First-principles data

Compound; Case; Theory; Remark; Result
a free-standing (101) film of 8 cation layers cut from polar orthorhombic (Pca21) HfO2; polar axis c, 1×2 cell, with 1 × (O²⁻ added on the positive face and O²⁻ taken off on the negative face) per 73 Å² cell; PBEsol on r²SCAN+rVV10 geometries; "not checked against measurements; the bare film is only metastable"; E(film with charges on its faces) − E(bare film), per charge pair -1.719 eV
substrate-free Hf0.5Zr0.5O2 film with a thickness of 6 cation layers, cut parallel to the (011) plane of the polar Pca21 crystal; P ∥ c, alternating Hf/Zr planes, 1 × (OH⁻ on the P+ face, H⁺ on the P− face) adsorbed per 37 Å²; r²SCAN on r²SCAN+rVV10 geometries; "not checked against measurements; the bare film is only metastable"; ΔE per surface charge pair added by H2O uptake, vs. the bare slab (negative if favorable) -3.099 eV
isolated slab with 6 metal-atom layers built from bulk P42/nmc ZrO2 in the (001) orientation; indexed with a = 3.6 Å, b = 3.6 Å, c = 5.2 Å, 1 × (O → 2 Cl) per 26 Å² surface cell on each side; r²SCAN+rVV10; "not checked against measurements; the bare film is only metastable; it may have no barrier to the lower form; only metastable"; "reaction energy relative to the bare film per O replaced by 2 Cl, consuming HCl and releasing H2O (negative if favorable) -0.510 eV; change in ionization potential relative to the bare film (from the bulk VBM, averaged over both surfaces) 1.30 eV"